DFT results

With PBE, we obtain for a neutral Si-site vacancy (VSi) (site 2 of 3) in SrSi$_{2}$ (space group Pnma) (silicon-rich, 24 atoms/cell) (remark: doubtful: it includes the strain energy of another functional's geometry) an E$_{form}$ of 1.07 eV.
Calculations on a neutral O vacancy in rutile SnO2 (space group P42/mnm) (24-atom cell, O-rich) with MACE-MPA-0+D3(BJ) (machine-learned potential) yield an E$_{form}$ of 4.63 eV.
Calculations on a neutral C-site vacancy (VC) in ZrHfC$_{2}$ (space group R$\bar{3}$m) (28-atom cell, μ$_{i}$ = μ$_{i}$(pure element)) with WC (remark: doubtful: it includes the strain energy of another functional's geometry) yield an E$_{form}$ of 1.43 eV.
Calculations on a neutral Se-on-Te antisite defect (SeTe) in TeSe$_{2}$ (space group P4$_{3}$2$_{1}$2) (selenium-rich, 24 atoms/cell) with PBEsol (remark: doubtful: it includes the strain energy of another functional's geometry) yield an E$_{form}$ of 0.77 eV.
With MACE-MPA-0 (machine-learned potential), we obtain for a neutral Si-site vacancy (VSi) (site 1 of 2) in SnSi$_{4}$Ge$_{5}$ (space group Cm) (30-atom cell, μ$_{i}$ = μ$_{i}$(pure element)) an E$_{form}$ of 0.86 eV.
Calculations on a neutral Mo-on-W antisite defect (MoW) in Mo$_{3}$WN$_{4}$ (space group P$\bar{3}$m1) (32-atom cell, μ$_{i}$ = μ$_{i}$(pure element)) with MACE-MPA-0 (machine-learned potential) yield an E$_{form}$ of -0.17 eV.
Calculations on a neutral O-site vacancy (VO) (site 2 of 4) in Ti$_{3}$ZrO$_{8}$ (space group P2/m) (48-atom cell, μ$_{i}$ = μ$_{i}$(pure element)) with optB86b-vdW (remark: doubtful: it includes the strain energy of another functional's geometry) yield an E$_{form}$ of 5.25 eV.
Calculations on a neutral native O interstitial ($\mathrm{O_{i}}$) in TiO$_{2}$ (space group P6$_{2}$22) (oxygen-rich, 27 atoms/cell) with LDA yield an E$_{form}$ of 0.47 eV.